Computed values

With phonons alone in r2SCAN, at 300 K, we obtain for CuMg₂Sc (space group I4/mmm) a mean free path of electrons at 300 K in r2SCAN, with any correction for spin-orbit coupling of 6.4 nm and a phonon-limited resistivity at 300 K of 19.72 μΩ cm.

With the Boltzmann equation for a metal (on r2SCAN's electron-phonon coupling, with PBEsol's spin-orbit correction), we obtain for Ba10Sb4O3 (space group I4/mmm) a mean free path of electrons at 300 K in r2SCAN, with any correction for spin-orbit coupling of 4.1 nm, a phonon-limited resistivity at 300 K of 113.49 μΩ cm, a resistivity at 300 K of a square wire 8 nm wide in r2SCAN, with any correction for spin-orbit coupling of 110.4 μΩ cm, a Drude lifetime of the electrons at 300 K in r2SCAN, with any correction for spin-orbit coupling of 10.2 fs, a ratio of the highest to the lowest resistivity by direction in r2SCAN, with any correction for spin-orbit coupling of 5.64 and a phonon-limited resistivity at 300 K along the best direction in r2SCAN, with any correction for spin-orbit coupling of 82.36 μΩ cm.

With the Boltzmann equation for a metal (on r2SCAN's electron-phonon coupling, with PBEsol's spin-orbit correction), we obtain for Zr₃NaTe₆ (space group P3̄m1) a mean free path of electrons at 300 K in r2SCAN, with any correction for spin-orbit coupling of 2.6 nm, a phonon-limited resistivity at 300 K of 169.16 μΩ cm, a resistivity at 300 K of a square wire 8 nm wide in r2SCAN, with any correction for spin-orbit coupling of 136.3 μΩ cm, a Drude lifetime of the electrons at 300 K in r2SCAN, with any correction for spin-orbit coupling of 5.4 fs, a ratio of the highest to the lowest resistivity by direction in r2SCAN, with any correction for spin-orbit coupling of 31.49 and a phonon-limited resistivity at 300 K along the best direction in r2SCAN, with any correction for spin-orbit coupling of 114.56 μΩ cm.

Calculations on Zr2Sb (space group I4/mmm) with the Boltzmann equation for a metal (on r2SCAN's electron-phonon coupling, with PBEsol's spin-orbit correction) yield a mean free path of electrons at 300 K in r2SCAN, with any correction for spin-orbit coupling of 5.4 nm, a phonon-limited resistivity at 300 K of 37.37 μΩ cm, a resistivity at 300 K of a square wire 8 nm wide in r2SCAN, with any correction for spin-orbit coupling of 48.4 μΩ cm, a Drude lifetime of the electrons at 300 K in r2SCAN, with any correction for spin-orbit coupling of 10.1 fs, a ratio of the highest to the lowest resistivity by direction in r2SCAN, with any correction for spin-orbit coupling of 2.42 and a phonon-limited resistivity at 300 K along the best direction in r2SCAN, with any correction for spin-orbit coupling of 30.07 μΩ cm.

Calculations on Rh₃Zr₂Ca (space group P4/mmm) with phonons alone in r2SCAN, at 300 K yield a mean free path of electrons at 300 K in r2SCAN, with any correction for spin-orbit coupling of 10.5 nm and a phonon-limited resistivity at 300 K in r2SCAN, with any correction for spin-orbit coupling of 16.29 μΩ cm.

With the Boltzmann equation for a metal (on r2SCAN's electron-phonon coupling, with PBEsol's spin-orbit correction), we obtain for Sr2ZrPt7Ge3 (space group I-4m2) a mean free path of electrons at 300 K in r2SCAN, with any correction for spin-orbit coupling of 6.1 nm, a phonon-limited resistivity at 300 K of 55.53 μΩ cm, a resistivity at 300 K of a square wire 8 nm wide in r2SCAN, with any correction for spin-orbit coupling of 55.1 μΩ cm, a Drude lifetime of the electrons at 300 K in r2SCAN, with any correction for spin-orbit coupling of 11.7 fs, a ratio of the highest to the lowest resistivity by direction in r2SCAN, with any correction for spin-orbit coupling of 5.33 and a phonon-limited resistivity at 300 K along the best direction in r2SCAN, with any correction for spin-orbit coupling of 40.49 μΩ cm.

Calculations on dititanium carbide (space group Fd3̄m) with phonons alone in r2SCAN, at 300 K yield a mean free path of electrons at 300 K in r2SCAN, with any correction for spin-orbit coupling of 9.5 nm and a phonon-limited resistivity at 300 K in r2SCAN, with any correction for spin-orbit coupling of 27.23 μΩ cm.

With phonons alone in r2SCAN, at 300 K, we obtain for RhYSi (space group Pnma) a mean free path of electrons at 300 K in r2SCAN, with any correction for spin-orbit coupling of 4.9 nm and a phonon-limited resistivity at 300 K in r2SCAN, with any correction for spin-orbit coupling of 51.67 μΩ cm.

With phonons alone in r2SCAN, at 300 K, we obtain for Ru₂LaSi₂ (space group I4/mmm) a mean free path of electrons at 300 K in r2SCAN, with any correction for spin-orbit coupling of 10.5 nm and a phonon-limited resistivity at 300 K in r2SCAN, with any correction for spin-orbit coupling of 16.64 μΩ cm.

Calculations on Nb₂CP MAX phase with phonons alone in r2SCAN, at 300 K yield a mean free path of electrons at 300 K in r2SCAN, with any correction for spin-orbit coupling of 7.2 nm and a phonon-limited resistivity at 300 K of 18.24 μΩ cm.

With phonons alone in r2SCAN, at 300 K, we obtain for Ti4SiN2 (space group Cmcm) a mean free path of electrons at 300 K in r2SCAN, with any correction for spin-orbit coupling of 3.8 nm and a phonon-limited resistivity at 300 K in r2SCAN, with any correction for spin-orbit coupling of 47.54 μΩ cm.

With phonons alone in r2SCAN, at 300 K, we obtain for Ga₃PdEr₂ (space group Cm) a mean free path of electrons at 300 K in r2SCAN, with any correction for spin-orbit coupling of 5.7 nm and a phonon-limited resistivity at 300 K of 42.22 μΩ cm.

With phonons alone in r2SCAN, at 300 K, we obtain for Sc5N4 (space group R-3m) a mean free path of electrons at 300 K in r2SCAN, with any correction for spin-orbit coupling of 10.3 nm and a phonon-limited resistivity at 300 K in r2SCAN, with any correction for spin-orbit coupling of 36.97 μΩ cm.

Calculations on BaPdGe2 (space group Pmmn) with phonons alone in r2SCAN, at 300 K yield a mean free path of electrons at 300 K in r2SCAN, with any correction for spin-orbit coupling of 7.7 nm and a phonon-limited resistivity at 300 K of 29.73 μΩ cm.

With the Boltzmann equation for a metal (on r2SCAN's electron-phonon coupling, with PBEsol's spin-orbit correction), we obtain for Zr2TaC (space group R-3m) a mean free path of electrons at 300 K in r2SCAN, with any correction for spin-orbit coupling of 2.2 nm, a phonon-limited resistivity at 300 K of 56.65 μΩ cm, a resistivity at 300 K of a square wire 8 nm wide in r2SCAN, with any correction for spin-orbit coupling of 41.3 μΩ cm, a Drude lifetime of the electrons at 300 K in r2SCAN, with any correction for spin-orbit coupling of 4.9 fs, a ratio of the highest to the lowest resistivity by direction in r2SCAN, with any correction for spin-orbit coupling of 2.42 and a phonon-limited resistivity at 300 K along the best direction in r2SCAN, with any correction for spin-orbit coupling of 34.51 μΩ cm.

With the Boltzmann equation for a metal (on r2SCAN's electron-phonon coupling, with PBEsol's spin-orbit correction), we obtain for lanthanum platinum borocarbide (space group I4/mmm) a mean free path of electrons at 300 K in r2SCAN, with any correction for spin-orbit coupling of 4.8 nm, a phonon-limited resistivity at 300 K in r2SCAN, with any correction for spin-orbit coupling of 39.05 μΩ cm, a resistivity at 300 K of a square wire 8 nm wide in r2SCAN, with any correction for spin-orbit coupling of 51.4 μΩ cm, a Drude lifetime of the electrons at 300 K in r2SCAN, with any correction for spin-orbit coupling of 6.7 fs, a ratio of the highest to the lowest resistivity by direction of 1.36 and a phonon-limited resistivity at 300 K along the best direction of 35.64 μΩ cm.

With the Boltzmann equation for a metal (on r2SCAN's electron-phonon coupling, with PBEsol's spin-orbit correction), we obtain for Ta₄N₅ (space group I4/m) a mean free path of electrons at 300 K in r2SCAN, with any correction for spin-orbit coupling of 3.0 nm, a phonon-limited resistivity at 300 K in r2SCAN, with any correction for spin-orbit coupling of 80.07 μΩ cm, a resistivity at 300 K of a square wire 8 nm wide in r2SCAN, with any correction for spin-orbit coupling of 54.4 μΩ cm, a Drude lifetime of the electrons at 300 K in r2SCAN, with any correction for spin-orbit coupling of 2.2 fs, a ratio of the highest to the lowest resistivity by direction of 2.43 and a phonon-limited resistivity at 300 K along the best direction of 48.69 μΩ cm.

Calculations on Y2Co3Al9 (space group Cmcm) with phonons alone in r2SCAN, at 300 K yield a mean free path of electrons at 300 K in r2SCAN, with any correction for spin-orbit coupling of 7.7 nm and a phonon-limited resistivity at 300 K of 35.38 μΩ cm.

Calculations on Zr2TiC3 (space group P-3m1) with phonons alone in r2SCAN, at 300 K yield a mean free path of electrons at 300 K in r2SCAN, with any correction for spin-orbit coupling of 18.5 nm and a phonon-limited resistivity at 300 K of 17.45 μΩ cm.

With phonons alone in r2SCAN, at 300 K, we obtain for Ga₄NiEr (space group Cmcm) a mean free path of electrons at 300 K in r2SCAN, with any correction for spin-orbit coupling of 7.9 nm and a phonon-limited resistivity at 300 K of 21.33 μΩ cm.

With phonons alone in r2SCAN, at 300 K, we obtain for Al₂Zn₂La (space group I4/mmm) a mean free path of electrons at 300 K in r2SCAN, with any correction for spin-orbit coupling of 13.4 nm and a phonon-limited resistivity at 300 K in r2SCAN, with any correction for spin-orbit coupling of 13.80 μΩ cm.

With the Boltzmann equation for a metal (on r2SCAN's electron-phonon coupling, with PBEsol's spin-orbit correction), we obtain for W₂NbC₂ (space group R3̄m) a mean free path of electrons at 300 K in r2SCAN, with any correction for spin-orbit coupling of 3.9 nm, a phonon-limited resistivity at 300 K of 26.67 μΩ cm, a resistivity at 300 K of a square wire 8 nm wide in r2SCAN, with any correction for spin-orbit coupling of 32.2 μΩ cm, a Drude lifetime of the electrons at 300 K in r2SCAN, with any correction for spin-orbit coupling of 5.8 fs, a ratio of the highest to the lowest resistivity by direction in r2SCAN, with any correction for spin-orbit coupling of 1.53 and a phonon-limited resistivity at 300 K along the best direction in r2SCAN, with any correction for spin-orbit coupling of 23.61 μΩ cm.

Calculations on InZn₃Sr₂ (space group Cm) with phonons alone in r2SCAN, at 300 K yield a mean free path of electrons at 300 K in r2SCAN, with any correction for spin-orbit coupling of 6.0 nm and a phonon-limited resistivity at 300 K in r2SCAN, with any correction for spin-orbit coupling of 46.43 μΩ cm.

Calculations on In₂CuSc (space group I4/mmm) with phonons alone in r2SCAN, at 300 K yield a mean free path of electrons at 300 K in r2SCAN, with any correction for spin-orbit coupling of 13.1 nm and a phonon-limited resistivity at 300 K of 14.07 μΩ cm.

With the Boltzmann equation for a metal (on r2SCAN's electron-phonon coupling, with PBEsol's spin-orbit correction), we obtain for Hf3GeN (space group Cmcm) a mean free path of electrons at 300 K in r2SCAN, with any correction for spin-orbit coupling of 5.8 nm, a phonon-limited resistivity at 300 K of 36.74 μΩ cm, a resistivity at 300 K of a square wire 8 nm wide in r2SCAN, with any correction for spin-orbit coupling of 28.4 μΩ cm, a Drude lifetime of the electrons at 300 K in r2SCAN, with any correction for spin-orbit coupling of 12.5 fs, a ratio of the highest to the lowest resistivity by direction in r2SCAN, with any correction for spin-orbit coupling of 3.80 and a phonon-limited resistivity at 300 K along the best direction in r2SCAN, with any correction for spin-orbit coupling of 20.05 μΩ cm.

Calculations on SnLa₅Te₄ (space group I4/m) with the Boltzmann equation for a metal (on r2SCAN's electron-phonon coupling, with PBEsol's spin-orbit correction) yield a mean free path of electrons at 300 K in r2SCAN, with any correction for spin-orbit coupling of 7.3 nm, a phonon-limited resistivity at 300 K of 29.83 μΩ cm, a resistivity at 300 K of a square wire 8 nm wide in r2SCAN, with any correction for spin-orbit coupling of 42.5 μΩ cm, a Drude lifetime of the electrons at 300 K in r2SCAN, with any correction for spin-orbit coupling of 11.9 fs, a ratio of the highest to the lowest resistivity by direction in r2SCAN, with any correction for spin-orbit coupling of 1.20 and a phonon-limited resistivity at 300 K along the best direction in r2SCAN, with any correction for spin-orbit coupling of 26.51 μΩ cm.

With phonons alone in r2SCAN, at 300 K, we obtain for NbMoB (space group Cmcm) a mean free path of electrons at 300 K in r2SCAN, with any correction for spin-orbit coupling of 10.0 nm and a phonon-limited resistivity at 300 K of 15.80 μΩ cm.

With the Boltzmann equation for a metal (on r2SCAN's electron-phonon coupling, with PBEsol's spin-orbit correction), we obtain for Ta3W2Os (space group Cmmm) a mean free path of electrons at 300 K in r2SCAN, with any correction for spin-orbit coupling of 14.0 nm, a phonon-limited resistivity at 300 K in r2SCAN, with any correction for spin-orbit coupling of 11.28 μΩ cm, a resistivity at 300 K of a square wire 8 nm wide in r2SCAN, with any correction for spin-orbit coupling of 27.0 μΩ cm, a Drude lifetime of the electrons at 300 K in r2SCAN, with any correction for spin-orbit coupling of 18.0 fs, a ratio of the highest to the lowest resistivity by direction of 1.08 and a phonon-limited resistivity at 300 K along the best direction of 10.91 μΩ cm.

With phonons alone in r2SCAN, at 300 K, we obtain for B11 AgTi a mean free path of electrons at 300 K in r2SCAN, with any correction for spin-orbit coupling of 19.0 nm and a phonon-limited resistivity at 300 K in r2SCAN, with any correction for spin-orbit coupling of 10.38 μΩ cm.

Calculations on PdP₄ (space group P2₁/c) with phonons alone in r2SCAN, at 300 K yield a mean free path of electrons at 300 K in r2SCAN, with any correction for spin-orbit coupling of 2.7 nm and a phonon-limited resistivity at 300 K of 69.61 μΩ cm.

With the Boltzmann equation for a metal (on r2SCAN's electron-phonon coupling, with PBEsol's spin-orbit correction), we obtain for Ta₂HfC₃ (space group Immm) a mean free path of electrons at 300 K in r2SCAN, with any correction for spin-orbit coupling of 5.2 nm, a phonon-limited resistivity at 300 K of 18.95 μΩ cm, a resistivity at 300 K of a square wire 8 nm wide in r2SCAN, with any correction for spin-orbit coupling of 24.2 μΩ cm, a Drude lifetime of the electrons at 300 K in r2SCAN, with any correction for spin-orbit coupling of 5.6 fs, a ratio of the highest to the lowest resistivity by direction in r2SCAN, with any correction for spin-orbit coupling of 1.16 and a phonon-limited resistivity at 300 K along the best direction in r2SCAN, with any correction for spin-orbit coupling of 17.74 μΩ cm.

Calculations on Ti₆CN₂ (space group P4₂/mnm) with phonons alone in r2SCAN, at 300 K yield a mean free path of electrons at 300 K in r2SCAN, with any correction for spin-orbit coupling of 5.3 nm and a phonon-limited resistivity at 300 K of 29.05 μΩ cm.